Simulation summary

bismuth in place of an tungsten atom in amorphous W2C, unweighted average over sites by PBEsol on r²SCAN geometries (remark: not checked against measurements; a learned potential made the glass) => substitutional formation energy referenced to bulk Bi and bulk W 3.34 eV
Co [Fm-3m], solute Si on the (111) surface, vicinal (332) face without reconstruction, 11.3 Å terraces separated by close-packed B ledges (triangular microfacets), one Si solute per 7.3 Å of ledge, replacing an outermost-layer Co atom at the foot of the ledge by RPBE on rescaled PBEsol geometries => μ(Si) 0.1 μB
an extra C atom in amorphous Ta75Si25, mean over cells by DFT (r2SCAN) (remark: not checked against measurements; the glass itself settled at a site, which makes this unsure; a most stable site has a host atom moved to another place, and a lower one may have been missed; a learned potential made the glass) => ZPVE correction to the diffusion activation energy -0.03 eV
β-Si3N4(0001) terminated with 6.0 NH2 and 6.0 NH groups per nm², reaction N-H* + GeMe4 → N-GeMe3* + CH4 (first ligand exchange), 1.50 nm² supercell by r²SCAN+rVV10 => ε_HOMO of the product slab relative to the vacuum level after removal of any volatile product -4.33 eV, E_LUMO of the reacted slab vs. vacuum (any gas-phase product removed) -0.62 eV, shift in the cell's dipole toward the vacuum after the step and purge of any gaseous product, referenced to the pre-step surface -0.07 e Å
initially bare MgO(100), after replacing 5.7 O per nm² by 2 Cl each, 1.41 nm² cell by HSE06//r²SCAN+rVV10 (remark: a rebuilt layer, which a real surface needn't reach) => ΔV_vac relative to the unmodified surface, referenced to the bulk-like potential in the slab interior 2.31 eV
NiSi2 [Fm-3m], H trapped at a vacancy of Si, H next to 1 Ni and 1 Si, including the vacancy's formation, H taken from H2 gas, removed Si referred to the pure element by DFT (r2SCAN) (remark: not checked against measurements) => heat of solution without zero-point correction 0.75 eV, E_sol (with ZPE) 0.80 eV
dimerized Si(100) (2×1) with a monolayer of H, one on each dimer atom, Cl atom (bonded to Nb; Cl-Nb 2.26 Å) of intact adsorbed NbCl5, adsorption density 0.85 nm⁻² by r²SCAN ΔSCF on r²SCAN+rVV10 geometries (remark: not checked against measurements; less sure, as electrons probably drifted into a level that the hole pulls down) => core-level Cl 2p3/2 binding-energy shift relative to Cl bonded to Nb in gaseous NbCl5, a mean over 5 such atoms -1.42 eV, screening contribution to the Cl 2p3/2 CLS with respect to Cl bonded to Nb in NbCl5(g), averaged over 5 such reference atoms -1.40 eV
polar orthorhombic (Pca21) ZrO2 with Y on 12.5% of the cation sites and compensating vacancies on 3.12% of the O sites, (001)-oriented film at -2% biaxial strain, single Zr28Y4O62 special quasirandom structure by r²SCAN+rVV10 (remark: a more distorted form of the stress-free polar phase is lower) => mass per unit volume 5.989 g/cc, effective polar phonon wavenumber 258 cm^-1
aqueous cleavage of the Si-H bond of SiH-H on an edge of a ten-atom cage cut from silicon and capped with H, as on a (100) face (a cluster model of silicon) by OH⁻ with N(CH3)4⁺, associative reaction path, 1 M etchant as a preformed complex, 3 added explicit waters by PBE0-D3(BJ)/SMD//B3LYP-D4 (remark: this method missed its lab check) => Gibbs free energy of the reactant complex relative to the separated reactants at 25 °C 24.7 kJ/mol, first transition-state free energy referenced to the reactants at infinite separation (silicon–oxygen bond formation, 25 °C) 50.1 kJ/mol, ΔG of the first intermediate (adduct) vs. separated reactants at 25 °C 17.0 kJ/mol, Gibbs free energy change ΔG on going from the separated reactants to the second TS (Si–H scission) at 25 °C 53.7 kJ/mol, G_rel of intermediate 2 after bond scission and attachment of a new group to the center (25 °C, reference: separated reactants) 41.3 kJ/mol, relative Gibbs energy of the post-reaction complex (25 °C, separated reactants as zero) -52.3 kJ/mol
the reaction Mo(cyclo[CCHCHCHCH])(Cp)* → Mo(Cp)* + cyclo[CCHCHCHCH]* on Mo/N-terminated β-Mo2N(001) by harmonic transition-state theory on optB88-vdW//rev-vdW-DF2 (remark: the same calculation in rev-vdW-DF2 missed its lab check on barriers; the saddle has no imaginary mode on a rigid slab; the barrier may be too low, as DFT didn't follow the whole path; the barrier may be far too high, as the path may not begin at the reactant's lowest pose) => log10 of the reverse rate constant in s⁻¹ at 300 °C, per site at unit coverages 3.9
ZrCp2Cl2 adsorbed on Si-terminated ZrSi2(021) (axes c < a < b) by detailed balance with unit sticking on r²SCAN+rVV10//rev-vdW-DF2 (remark: the same calculation in rev-vdW-DF2 missed its lab check on binding energies) => log10 of the desorption rate constant in s⁻¹ at 200 °C 7.1, log10 of the desorption rate constant in s⁻¹ at 300 °C 9.0, log10 of the desorption rate constant in s⁻¹ at 400 °C 10.2
ordered ZnSe0.25S0.75 [P-43m], Zn-site Rh, alloy with ordered site occupancies by r²SCAN with HSE06 band edges (remark: such peaks were too low in GaN) => luminescence band maximum for radiative capture of a hole by the defect with charge -1 1.77 eV
V_Ga near the interface of pseudomorphic Al0.25Ga0.75N on GaN(0001), 6.2 Å into GaN from interface 1, Ga-polarity (0001) face of GaN touching Al0.25Ga0.75N, 4 bonds to N by hybrid DFT (HSE06) (remark: one site in one model; this method missed its lab check) => Fermi-contact term A_iso for N-14, atom of highest spin density, q = -2 38.4 MHz
m-HfO2, Mg–W complex (Mg_Hf–W_Hf), charge -2, spin 1, about C1 symmetry, nucleus: Hf with 7 O at 2.06 to 2.25 Å, 3.41 Å from the atom with the most spin by DD-PBE0 on HSE06 geometries => spin-up minus spin-down electron count in the atom's Voronoi cell 0.005 electrons
N diffusion along the coincidence interface of Ir(111) with Si-terminated 3C-SiC(111), matched at 4:3 surface cells, rotated by 30°, SiC strained by 1.9% and 1.9% by DFT (r2SCAN) (remark: this method missed its lab check; an idealized interface) => segregation energy, E_seg, with respect to the most stable bulk site in Ir (negative for attraction) -1.78 eV
Pd2Si [P-62m], Si-site Ag, energetically preferred site among the inequivalent ones by DFT (r2SCAN) (remark: not checked against measurements) => solution energy of Ag relative to bulk Ag and bulk Si 1.84 eV
gaseous ZnMe(NHtBu), name: (tert-butylamido)(methyl)zinc by binary-encounter-Bethe (BEB) theory on G0W0 levels//ωB97X-D3(BJ) (remark: not checked against measurements) => electron energy at the ionization cross section maximum 78 eV
H-terminated Si0.5Ge0.5(100)-(2×1), one H per dimer atom, with Cl replacing H at 1.6 nm⁻², recoil ejection of Cl from the surface, outward normal impulse on an outermost chlorine atom bound to 1 surface silicon atom, 1.22 nm² simulation cell at 0 K by r²SCAN molecular dynamics (remark: not checked against measurements) => minimum recoil energy for ejection 4.89 eV, threshold recoil energy normalized to the frozen-atom removal energy 1.17
bare (0001)-oriented slab of hexagonal La2O3, Si atom (bonded to N and 3 C; one of 2 alike) of intact adsorbed SiMe3(NHSiMe3), adsorption density 0.83 nm⁻² by PBEsol ΔSCF on r²SCAN+rVV10 geometries (remark: its lab check passed, but had no case like this; a little less sure, as it converged slowly) => BE(Si 2p3/2) relative to E_vac of the surface prior to adsorption (single-line experimental calibration) 105.38 eV
2H-stacked WS2 (P63/mmc) in which tin substitutes for 4.17% of the tungsten atoms (impurity density 7.7×10²⁰ cm⁻³), bulk layered crystal, ordered array of neutral dopants, lattice fixed at undoped r2SCAN+rVV10, site symmetry -6m2 by r²SCAN+rVV10 (remark: not checked against measurements) => average first-shell distance around tin 2.534 angstrom, displacement of the Sn atom from its ideal lattice site 0.00 angstrom, mean radius R_1 of the replaced atom's first coordination shell in the dopant-free host 2.409 angstrom
bare GaN(10-10), ordered monolayer of the carboxylic acid C3H6O2 (R-COOH → RCOO* + H*, R = ethyl, H* on a surface anion), 3.04 molecules per nm², 1 per cell by r²SCAN+rVV10 on rev-vdW-DF2 geometries (remark: not checked against measurements) => energy of reaction per attached molecule starting from the unfunctionalised substrate and the gas (negative if downhill) -3.84 eV
m-ZrO2, Y–H complex (Y_Zr–H_i), charge +1, spin 1/2, about C1 symmetry, nucleus: O with 3 Zr at 2.06 to 2.14 Å, 4.96 Å from the atom with the most spin by hybrid DFT (HSE06) (remark: a lower, rearranged state exists) => ¹⁷O principal hyperfine coupling constant (smallest in magnitude) 0.33 MHz, principal component of A(¹⁷O) with the second-largest magnitude 0.57 MHz, ¹⁷O A-tensor eigenvalue of largest magnitude -10.7 MHz, core correction A_1c to the ¹⁷O Fermi-contact hyperfine coupling 3.10 MHz
reaction Zr(CH3)2Cp2* → Zr(cyclo[CCHCHCHCH])(CH3)2(Cp)* + H* on Al-terminated D023-ZrAl3(110) by rev-vdW-DF2 (remark: this method puts whole depositions too far uphill) => reaction energy with each species adsorbed separately -0.36 eV
gaseous Ta(OMe)4, name: tetramethoxotantalum by G0W0@ωB97X-D3(BJ)//ωB97X-D3(BJ) (remark: not checked against measurements) => vertical ionization energy from occupied level 7 (counted from the HOMO, degenerate levels as one) 14.6 eV, vertical ionization energy from occupied level 8 (counted from the HOMO, degenerate levels as one) 15.1 eV, vertical ionization energy from occupied level 9 (counted from the HOMO, degenerate levels as one) 15.3 eV, vertical ionization energy from occupied level 10 (counted from the HOMO, degenerate levels as one) 15.3 eV, vertical ionization energy from occupied level 11 (counted from the HOMO, degenerate levels as one) 15.7 eV, vertical ionization energy from occupied level 12 (counted from the HOMO, degenerate levels as one) 16.1 eV